1. Zn4Au4ScYSr2 (C2/m, No. 12): PBEsol N(E) within ~0.4 eV of E_F 0.675 states/eV per atom
2. IrFeCaGe2 (F222, No. 22), F222-ordered: r2SCAN N(E) within ~0.4 eV of E_F 0.442 states/eV per atom, degree of spin polarisation around E_F -5.01 %, highest spin magnetic moment among all atomic sites 2.790 Bohr magnetons, energy relative to the I-4m2 ordering -8.121 meV atom⁻¹
3. TiAu4 (Pnma), +1.5% biaxial strain in the (001) plane, other dimensions held: SG4 N(E) within ~0.4 eV of E_F 0.474 states/eV per atom
4. Bi2SbS4 (Imma, No. 74), +1% [100] uniaxial strain: HSE06 N(E) within ~0.4 eV of E_F 0.288 states/eV per atom, strain energy 0.183 meV atom⁻¹, axial stress under uniaxial loading (tensile positive) 0.197 GPa
5. MnSn2Te4 (C2/m, No. 12), ↑↑ spin arrangement: SOGGA N(E) within ~0.4 eV of E_F 0.473 states/eV per atom, degree of spin polarisation around E_F 10.32 %, highest spin magnetic moment among all atomic sites 3.526 Bohr magnetons
6. Ni6Pd2Sn3Sb (Pmm2), +1% uniaxial strain along [001], other dimensions held: HSE06 N(E) within ~0.4 eV of E_F 0.438 states/eV per atom, strain energy 1.132 meV atom⁻¹, axial stress under uniaxial loading (tensile positive) 2.078 GPa
7. Hf5Se9Te (P3m1): r2SCAN+D3(BJ) N(E) within ~0.4 eV of E_F 0.150 states/eV per atom
8. W3NbS4Se4 (P-6m2, No. 187): HSE06+D3(BJ) N(E) within ~0.4 eV of E_F 0.162 states/eV per atom
9. ordered TaW4.5Mo0.5 (P-3m1, No. 164), (11-20)-plane biaxial strain: -0.8%: r2SCAN N(E) within ~0.4 eV of E_F 0.365 states/eV per atom, strain energy 3.413 meV atom⁻¹, average in-plane normal stress (+ tensile, − compressive) -4.172 GPa
10. Al4Rh2Mn (P4/mmm, No. 123): r2SCAN N(E) within ~0.4 eV of E_F 0.371 states/eV per atom, G_VRH 61.88 GPa, Hill Young's modulus E_H 161.4 GPa, C11 252.6 GPa, C12 29.23 GPa, C13 116.7 GPa
11. Fe7Pd3 (C2/m, No. 12), spins antiparallel between neighbouring (010) planes: PBEsol N(E) within ~0.4 eV of E_F 1.608 states/eV per atom, highest spin magnetic moment among all atomic sites 2.436 Bohr magnetons, relative energy vs. the run started from ferromagnetic order 123.8 meV per Fe atom
12. BAl6P6Sb (R3m, No. 160): TASK N(E) within ~0.4 eV of E_F 0.071 states/eV per atom
13. MoPt3S8 (C2/m): vdW-DF N(E) within ~0.4 eV of E_F 0.315 states/eV per atom
14. Mo3TaSe8 (P-6m2, No. 187), (0001)-plane biaxial strain: +1.6%: r2SCAN+D3(BJ) N(E) within ~0.4 eV of E_F 0.193 states/eV per atom, strain energy 7.082 meV atom⁻¹, average in-plane normal stress (+ tensile, − compressive) 3.437 GPa
15. Mo2TaZrS8 (Pmm2, No. 25), (010)-plane biaxial strain: +1%: MS-PBEl N(E) within ~0.4 eV of E_F 0.493 states/eV per atom
16. Sn5Se5S (Cm): HSE06 N(E) within ~0.4 eV of E_F 0.310 states/eV per atom
17. V8Ga4BC3 (R3m), +1.6% biaxial strain in the (0001) plane, other dimensions held: r2SCAN N(E) within ~0.4 eV of E_F 0.552 states/eV per atom, average in-plane normal stress (+ tensile, − compressive) 6.224 GPa
18. Mn4Co8ZnIn3 (Pm-3m), -1% biaxial strain in the (110) plane: PBEsol N(E) within ~0.4 eV of E_F 0.989 states/eV per atom, degree of spin polarisation around E_F 27.71 %, highest spin magnetic moment among all atomic sites 3.141 Bohr magnetons, strain energy 2.773 meV atom⁻¹, average in-plane normal stress (+ tensile, − compressive) -3.791 GPa
19. CsTlTcFCl5 (Imm2): LDA N(E) within ~0.4 eV of E_F 0.886 states/eV per atom
20. AlCo2Si (Fm-3m, No. 225), spins antiparallel between neighbouring (001) planes: OFR2 N(E) within ~0.4 eV of E_F 0.533 states/eV per atom, highest spin magnetic moment among all atomic sites 0.579 Bohr magnetons, E − E(FM start) 51.50 meV per Co atom
21. V2WTaS8 (Pmm2, No. 25), magnetic ordering: ferromagnetic: rev-vdW-DF2 N(E) within ~0.4 eV of E_F 0.551 states/eV per atom, degree of spin polarisation around E_F -3.45 %, highest spin magnetic moment among all atomic sites 0.713 Bohr magnetons
22. NiCu3Ti12 (I4/mmm, No. 139), +2% [110] uniaxial strain: r2SCAN N(E) within ~0.4 eV of E_F 1.046 states/eV per atom, strain energy 2.125 meV atom⁻¹, axial stress under uniaxial loading (tensile positive) 2.085 GPa
23. Mo2InGaO8 (Imm2), +4.5% shear strain between [001] and [010]: r2SCAN N(E) within ~0.4 eV of E_F 0.235 states/eV per atom, degree of spin polarisation around E_F 79.17 %, highest spin magnetic moment among all atomic sites 1.227 Bohr magnetons, strain energy 7.670 meV atom⁻¹, shear component of the stress tensor 4.826 GPa
24. Co9Zr2Hf (R-3m, No. 166), (0001)-plane biaxial strain: -2%: PBEsol N(E) within ~0.4 eV of E_F 1.429 states/eV per atom, strain energy 14.63 meV atom⁻¹, average in-plane normal stress (+ tensile, − compressive) -9.883 GPa
25. Al2Fe5Si (Fmmm, No. 69): HSE06 N(E) within ~0.4 eV of E_F 0.227 states/eV per atom, highest spin magnetic moment among all atomic sites 3.155 Bohr magnetons
26. HgSn2Cd2Te5 (P-1, No. 2): HSE06 N(E) within ~0.4 eV of E_F 0.214 states/eV per atom
27. FeSb2O6 (P4_2/mnm, No. 136): r2SCAN N(E) within ~0.4 eV of E_F 0.148 states/eV per atom, degree of spin polarisation around E_F -81.45 %, highest spin magnetic moment among all atomic sites 3.759 Bohr magnetons
28. Ni12PdSn3 (P4/mmm, No. 123): PBEsol N(E) within ~0.4 eV of E_F 1.136 states/eV per atom, degree of spin polarisation around E_F -16.01 %, highest spin magnetic moment among all atomic sites 0.446 Bohr magnetons
29. Ta3Zn2O8 (C2/m, No. 12): LDA N(E) within ~0.4 eV of E_F 0.312 states/eV per atom
30. W7BaO9 (P4/mmm, No. 123): HSE06 N(E) within ~0.4 eV of E_F 0.441 states/eV per atom
31. Ca8Ni3Pt (Pm), -2.4% uniaxial strain along [001]: v2-sregTM N(E) within ~0.4 eV of E_F 0.757 states/eV per atom
32. AlWS4 (C2/m, No. 12): PBEsol N(E) within ~0.4 eV of E_F 0.190 states/eV per atom